Computed values

Al3CoTa2 (R-3m) (uniaxial [11-20] strain of +1%) was studied in EAM (force field) (remark: doubtful: it relaxed to a cell whose proportions differ from the given one's by over 8%; without LO-TO splitting), where its highest zone-center phonon equals 450 cm⁻¹.
Within SevenNet-l3i5 (machine-learned potential), AsHf4N2Sb (P-6m2) (remark: doubtful: it relaxed to a cell whose proportions differ from the given one's by over 8%) is found to have a formation energy of -1.23 eV per atom.
Within r2SCAN+D3(BJ), MgRuPdIn (F-43m) (-2.4% biaxial strain in the (111) plane, other dimensions held) is found to have a calculated band gap of 0.00 eV.
MoRhRuW (Pmmm) was studied in r2SCAN meta-GGA, where its density equals 13.76 g/cm³, its mean distance to the nearest neighbour equals 2.733 Å, its lattice constant a equals 3.827 Å, its lattice constant b equals 3.903 Å, its lattice constant c equals 3.909 Å and its mean distance from the Ru site to its 12 nearest neighbours equals 2.743 Å.
AlOY3 (Pm-3m) was studied in r2SCAN meta-GGA, where its formation energy equals -1.52 eV per atom.
Br6CdGaRb (P312) was studied in r2SCAN meta-GGA, where its density equals 3.904 g/cm³, its mean distance to the nearest neighbour equals 2.681 Å, its lattice constant a equals 6.911 Å, its lattice constant c equals 7.681 Å and its mean distance from the Ga site to its 6 nearest neighbours equals 2.558 Å.
Within DFT-LDA, Cl4CsK2Tl (P2/m) ((001)-plane biaxial strain: +1.6%) is found to have an energy relative to the unstrained cell of 0.906 meV/atom and a mean in-plane stress, positive in tension of 0.325 GPa.
Within HSE06 hybrid DFT, Ba2GaO6Ta (Fm-3m) (remark: doubtful: it includes the strain energy of another functional's geometry) is found to have a formation energy of -2.87 eV per atom.